Simulation summary

DFT-r2SCAN gives SrYIr₄ in F-43m (on the lattice of CaYIr4) (remark: doubtful) an electron-phonon coupling constant λ of 1.909 and an electrons' mean free path at 300 K of 1.466 nm. PET-MAD-S 1.6+D3(BJ) (machine-learned potential) predicts that Ta₃Nb₃As₃Sb₂P in C2 has a volume of 18.2 Å³ per atom.